According to harmonic transition-state theory on RPBE//rev-vdW-DF2, CH3C(CH3)N* → CH3C(CH2)N* + H* on Co/Si-terminated CoSi(100) has a log10 of the forward rate constant in s⁻¹ (200 °C) of -0.4, a log10 of the forward rate constant in s⁻¹ (300 °C) of 1.7, a log10 of the forward rate constant in s⁻¹ (400 °C) of 3.2 and a log10 of the backward rate constant in s⁻¹ (300 °C, per site at unit coverages) of 8.6.
At the harmonic transition-state theory on r²SCAN+rVV10//rev-vdW-DF2 level, the dissociation of adsorbed CH3NCH into adsorbed CH2NCH and H on Ir(111) (remark: the same calculation in rev-vdW-DF2 missed its lab check on barriers) shows a log10 of the forward rate constant in s⁻¹ (200 °C) of 4.9, a log10 of the forward rate constant in s⁻¹ (300 °C) of 6.2, a log10 of the forward rate constant in s⁻¹ (400 °C) of 7.1 and a log10 of the backward rate constant in s⁻¹ (300 °C, per site at unit coverages) of 6.8.